When half-Heusler ZrRhBi is calculated with MACE-MPA-0+D3(BJ) (machine-learned potential) (remark: without LO-TO splitting), the highest zone-center phonon frequency is 195 cm-1.

When K1 Nb2 O6 Sr1 (space group P4/mmm, No. 123) is calculated with SevenNet-0 (machine-learned potential), the lowest optical phonon at the zone centre (negative if imaginary) is 81.81 cm⁻¹.

When Ga1 N1 Sc2 Zr1 (space group P4/mmm, No. 123) is calculated with DFT-r2SCAN, the resistivity times mean free path, ρλ (along c) is 13.87 10⁻¹⁶ Ω m².

When Ag1 Cs1 Mg1 Te2 (space group Cmme, No. 67) is calculated with optPBE-vdW, the bulk modulus is 16 GPa.

We ran DFT-PBEsol on Au1 Mg1 P1 (space group P4/nmm, No. 129) and found that its formation energy is -0.26 eV/atom.

We ran PET-MAD-S 1.6 (machine-learned potential) on Ra2AsI (space group R-3m) (-3% uniaxial strain along [11-20]) and found that its energy relative to the unstrained cell is 3.257 meV/atom and its uniaxial stress, positive in tension is -0.652 GPa.

We ran r2SCAN-L on In1 Si1 (space group Amm2, No. 38) (remark: doubtful: it includes the strain energy of another functional's geometry) and found that its formation energy is 0.39 eV/atom.

We ran rSCAN on ZnPtSb (space group F-43m) and found that its density of states within about 0.2 eV of the Fermi level is 0.327 states/eV per atom and its mean Fermi velocity is 9.748 10⁵ m/s.

When tetradymite-type Sb2SeTe2 (space group R-3m, No. 166) is calculated with PBEsol+D3(BJ)-ATM, the lowest optical phonon at the zone centre (negative if imaginary) is 53.05 cm⁻¹.

When Cs5 F1 H4 (space group C2/m, No. 12) is calculated with PET-MAD-S 1.6 (machine-learned potential), the volume is 31.0 Å³/atom.

We ran DFT-r2SCAN on C15 ZrCo2 (uniaxial [001] strain of +0.8%) and found that its resistivity times mean free path, ρλ (along c) is 8.214 10⁻¹⁶ Ω m², its energy relative to the unstrained cell is 0.584 meV/atom and its uniaxial stress, positive in tension is 1.695 GPa.

We ran DFT-HSE06 on ZrTi2AgN (space group P4/mmm) (+1% uniaxial strain along [110]) and found that its computed band gap is 0.00 eV.

We ran MACE-MPA-0 (machine-learned potential) on Al3 Ba1 Pt1 (space group I4mm, No. 107) and found that its lowest optical phonon at the zone centre (negative if imaginary) is 81.00 cm⁻¹.

We ran PET-MAD-S 1.6 (machine-learned potential) on LaYRhGe (space group Amm2) and found that its volume is 23.8 Å³/atom.

We ran DFT-PBEsol on Al1 Ca1 In1 (space group I4/mmm, No. 139) and found that its volume is 24.6 Å³/atom.

When Ag4 Au1 (space group I4/m, No. 87) (at 5 GPa) is calculated with DFT-HSE06, the computed band gap is 0.00 eV.